DFT results

HISS gives a regular As-As bond near the Al2O3/As-terminated In0.5Ga0.5As(001) interface (1.2 Å into the In0.5Ga0.5As from interface 1, the upper As-terminated (001) face of In0.5Ga0.5As against Al2O3) (remark: one site in one model; shallow levels aren't counted) a stable charge with the Fermi level at the VBM of In0.5Ga0.5As of 1 e and a stable charge with the Fermi level at the CBM of In0.5Ga0.5As of 0.00 e.